DFT results

* cubic Sr4P3 in I-43d: r²SCAN+rVV10 average Bader volume of Sr 19.8 Å³, average Bader volume of P 38.8 Å³
* orthorhombic La2AgInSe5 in Cmc2_1: r²SCAN+rVV10 average Bader volume of Ag 19.7 Å³, average Bader volume of La 21.8 Å³, average Bader volume of In 17.3 Å³, average Bader volume of Se 29.3 Å³
* hexagonal Hf2PdP2 in P6_3/mmc: DFT-r2SCAN average Bader volume of Hf 13.8 Å³, average Bader volume of Pd 16.7 Å³, average Bader volume of P 20.2 Å³
* monoclinic C3H3F3N4 in P2_1/c: r²SCAN+rVV10 average Bader volume of C 4.7 Å³, average Bader volume of H 3.3 Å³, average Bader volume of N 14.6 Å³, average Bader volume of F 15.1 Å³
* monoclinic Ca6PN in C2/m: r²SCAN+rVV10 average Bader volume of Ca 26.8 Å³, average Bader volume of P 44.9 Å³, average Bader volume of N 23.2 Å³
* orthorhombic Cu5Al in Amm2: DFT-r2SCAN average Bader volume of Cu 12.7 Å³, average Bader volume of Al 7.7 Å³
* triclinic Pd4Au7 in P-1: DFT-r2SCAN average Bader volume of Pd 15.2 Å³, average Bader volume of Au 17.2 Å³
* monoclinic PuNi4 in C2/m: DFT-r2SCAN average Bader volume of Pu 18.5 Å³, average Bader volume of Ni 12.3 Å³
* MgAg2Zn in I-4m2: DFT-r2SCAN average Bader volume of Mg 6.0 Å³, average Bader volume of Ag 21.9 Å³, average Bader volume of Zn 16.9 Å³
* Rb2TcBrCl5 in I4mm: r²SCAN+rVV10 average Bader volume of Rb 26.9 Å³, average Bader volume of Tc 12.5 Å³, average Bader volume of Br 33.2 Å³, average Bader volume of Cl 29.6 Å³
* C4H3KN2O2S in P2/c: r²SCAN+rVV10 average Bader volume of K 20.1 Å³, average Bader volume of C 7.5 Å³, average Bader volume of O 17.3 Å³, average Bader volume of N 13.6 Å³, average Bader volume of H 3.4 Å³, average Bader volume of S 29.4 Å³
* hexagonal Hf5Ti in P-62m: DFT-r2SCAN average Bader volume of Hf 22.8 Å³, average Bader volume of Ti 15.0 Å³
* triclinic C14H14IN3O2 in P-1: r²SCAN+rVV10 average Bader volume of C 10.1 Å³, average Bader volume of H 6.5 Å³, average Bader volume of O 14.0 Å³, average Bader volume of N 12.7 Å³, average Bader volume of I 41.9 Å³
* tetragonal Sr2Ir4AlSi3 in P-4m2: DFT-r2SCAN average Bader volume of Sr 16.2 Å³, average Bader volume of Ir 25.5 Å³, average Bader volume of Al 6.3 Å³, average Bader volume of Si 12.4 Å³
* cubic YbPo in Fm-3m: r²SCAN+rVV10 average Bader volume of Yb 18.6 Å³, average Bader volume of Po 47.1 Å³
* UHSeS in R3m: r²SCAN+rVV10 average Bader volume of U 17.3 Å³, average Bader volume of H 5.3 Å³, average Bader volume of Se 29.4 Å³, average Bader volume of S 26.6 Å³
* monoclinic Cu3MnO6 in P2_1/c: r²SCAN+U average Bader volume of Cu 8.6 Å³, average Bader volume of Mn 6.5 Å³, average Bader volume of O 10.7 Å³
* Fr2KCu2Cl6 in C2/m: r²SCAN+rVV10 average Bader volume of Fr 44.1 Å³, average Bader volume of K 20.3 Å³, average Bader volume of Cu 15.0 Å³, average Bader volume of Cl 34.2 Å³
* tetragonal KReF8 in P4/nmm: DFT-r2SCAN average Bader volume of K 19.7 Å³, average Bader volume of Re 7.5 Å³, average Bader volume of F 13.1 Å³
* orthorhombic Rb6Si10O23 in Amm2: DFT-r2SCAN average Bader volume of Rb 27.2 Å³, average Bader volume of Si 2.8 Å³, average Bader volume of O 18.3 Å³
* tetragonal Ru3AlSi2 in P4/mmm: DFT-r2SCAN average Bader volume of Ru 17.2 Å³, average Bader volume of Al 4.8 Å³, average Bader volume of Si 9.5 Å³
* orthorhombic SrPtGa3 in Cmcm: DFT-r2SCAN average Bader volume of Sr 18.3 Å³, average Bader volume of Pt 26.8 Å³, average Bader volume of Ga 18.5 Å³
* monoclinic Cs2Hg3I8 in Cm: r²SCAN+rVV10 average Bader volume of Cs 40.7 Å³, average Bader volume of Hg 27.9 Å³, average Bader volume of I 49.8 Å³
* monoclinic La8RhCu2 in C2/m: DFT-r2SCAN average Bader volume of La 29.3 Å³, average Bader volume of Rh 33.5 Å³, average Bader volume of Cu 28.8 Å³